Calculated properties

Q: What does HSE06 on r2SCAN geometries give for an O atom (bonded to 1 In, 1 Ga and 1 Zn at 1.85 to 2.14 Å) in InGaZnO4 in a low-density amorphous state at 5.24 g/cm³ (pristine, quenched model 1) (remark: such values missed their lab check; a learned potential made the glass)?
A: The quadrupole coupling C_Q of ¹⁷O is 3.94 MHz.

Task: estimate the r2SCAN result for Be-doped GaAs (F-43m, 3.4×10²⁰ cm⁻³, 1.56% of Ga sites substituted) (periodic dopants in the neutral charge state, lattice vectors of the r2SCAN-relaxed undoped host, spin-orbit effects omitted) (remark: not checked against measurements).
Answer: energy of the conduction valley at L relative to the band edge (undoped host) 0.410 eV and change on doping in the energy of the conduction valley at L relative to the band edge -0.012 eV

Q: What does HSE06 give for Sn on Pb's site in PbZrO3 in Pbam (on the 4g site with 4 O neighbours at a mean 2.50 Å)?
A: The highest stable charge is 2 e.

Task: estimate the PW6B95-D3(BJ)//ωB97X-D3(BJ) result for the gas-phase oxidative addition Rh(C2H4)Cp + CH3CH2I → Rh(C2H4)(C2H5)CpI (remark: the same calculation in ωB97M-V missed its lab check on activation energies; backside and radical paths weren't searched).
Answer: activation enthalpy at 298 K (from separated reactants, singlet path) 2.1 kJ/mol

Q: What does r2SCAN+rVV10 give for a free-standing (001) film of 8 cation layers cut from polar orthorhombic (Pca21) HfO2 (polar axis c, in-plane lattice relaxed, with areas as cut, bare, faces named by its polarization as cut) (remark: not checked against measurements)?
A: The energy of the crystal that it was cut from relative to the bulk monoclinic (P21/c) phase is 44.8 meV per cation.

Q: What does r2SCAN give for Ru migration by the vacancy mechanism in MnP-type NiSi in Pnma (path: the lowest for long-range travel along one line, on Ni's site, paired with a vacancy of Ni) (remark: a rival form or path lies close; not checked against measurements)?
A: The migration volume (positive if pressure raises the barrier) is 2.3 Å³, the slope of the migration barrier with tensile biaxial strain in the (001) plane is -12 meV/% and the slope of the migration barrier with tensile strain under uniaxial stress along [100] is 21 meV/%.

Task: estimate the LAK on r2SCAN geometries result for a Zn atom (neighbours O at 1.96, 1.96, 2.11 and 2.28 Å; nearest metal Zn at 2.74 Å; 1.66 Å from the defect) at an O vacancy (charge +1; the missing O was bonded to 1 In, 1 Ga and 1 Zn; nearest metals Zn at 1.7 Å, Ga at 1.9 Å, In at 2.6 Å, Ga at 3.0 Å and Ga at 3.0 Å) in amorphous multicomponent oxide with In, Ga and Zn cations in a mole ratio of 1:3:2 (remark: a learned potential made the glass; this form is never the stable one in HSE06).
Answer: net s spin on the atom (in its PAW sphere) 0.031 electrons, net p spin on the atom (in its PAW sphere) 0.026 electrons and net d spin on the atom (in its PAW sphere) 0.008 electrons

Q: What does PBE0-D3(BJ)/SMD//B3LYP-D4 give for the oxidation of the germanium model compound Ge(OH)3–GeH3 at its Ge–Ge bond with AcOOH in water (3 additional explicit water molecules, 1 M etchant, stepwise oxidation) (remark: this method missed its lab check; ωB97M-V's barriers for Ge and SiGe are far above those from measured etch rates)?
A: The Gibbs energy barrier at 25 °C (largest rise from the reactants or any minimum reached first) is 99.2 kJ/mol and the log10 of the Eyring rate per bond in s⁻¹ (25 °C, 1 mol/L of etchant) is -4.6.

Task: estimate the transition-state theory on RPBE//r2SCAN+rVV10 result for the reaction I* + H* → HI(g) (recombinative desorption) at two bonded surface atoms (Si-I and Si-H) on otherwise H-covered Si(110) (1.25 nm² cell) (remark: r2SCAN+rVV10 missed its lab check on barriers; the products lie above the transition state).
Answer: log10 of the rate constant of crossing the barrier in s⁻¹ (400 °C) -4.6, log10 of the rate constant of crossing the barrier in s⁻¹ (600 °C) -0.2, log10 of the rate constant of crossing the barrier in s⁻¹ (800 °C) 2.5 and log10 of the rate constant of crossing the barrier in s⁻¹ (1000 °C) 4.4

Task: estimate the r2SCAN result for La3Pd5Si in #74 (lattice constants a < c < b).
Answer: lattice constant a 7.491 Å, lattice constant b 13.202 Å and lattice constant c 7.670 Å

Task: estimate the HSE06-D3(BJ)//r2SCAN+rVV10 result for the reaction C4H12NOSi* + H* → C4H13NOSi at a full inhibitor layer of bis(dimethylamino)dimethylsilane (bound by SiMe2(NMe2)2 + H* → SiC4H12N* + C2H7N; 2.0 per nm²) on β-Si3N4(0001) surface with OH and NH densities of 6.0 and 6.0 nm⁻², respectively (1.50 nm² of surface per supercell) (remark: r2SCAN+rVV10 missed its lab check on layers' densities and losses; the product isn't quite the equation's; the slab has a lower form).
Answer: reaction energy (to the separated products) 4.59 eV

Task: estimate the r2SCAN result for erbium-doped tetragonal HfO2 (space group P42/nmc) with Er on 6.25% of its cation sites and compensating vacancies on 1.56% of its O sites (in-plane cell vectors of the polar phase's (111) plane scaled by +2% biaxial strain, own orientation of lowest energy, one special quasi-random Hf30Er2O63 cell) (remark: the same calculation in r2SCAN+rVV10 missed its lab check; the tetragonal cell is distorted, and is tetragonal only on average).
Answer: mean static permittivity (at fixed strain) 28.6, static permittivity normal to the film (at fixed strain, with its fourfold axis at about 55° to the film's normal) 25.2, lowest principal static permittivity (at fixed strain) 19.4, middle principal static permittivity (at fixed strain) 29.8 and highest principal static permittivity (at fixed strain) 36.5